DFT results

| Compound | Space group | Case | Theory | Remark | Aluminum-27 A-tensor principal value closest to zero [MHz] | Intermediate-magnitude principal value of the ²⁷Al hyperfine tensor [MHz] | Principal ²⁷Al hyperfine coupling of largest magnitude [MHz] |
|---|---|---|---|---|---|---|---|
| wurtzite AlN | P63mc | C on N's site next to Ca on Al's site, charge +1, spin 1/2, about Cs symmetry, nucleus: Al with 4 N at 1.85 to 1.91 Å, 1.91 Å from the atom with the most spin, mean of 2 alike | HSE06 | this charge is never the stable one; the isotropic part lacks core polarization | -26.3 | -28.6 | -29.5 |
| α-Al2O3 | R-3c | Ga on Al's site next to interstitial H, charge 0, spin 1/2, about C3 symmetry, nucleus: Al with 6 O at 1.85 to 1.98 Å, 3.67 Å from the atom with the most spin, mean of 3 alike, the higher in isotropic coupling's size of 2 such | HSE06 | this charge is never the stable one; the isotropic part lacks core polarization | 4.13 | 4.31 | 6.19 |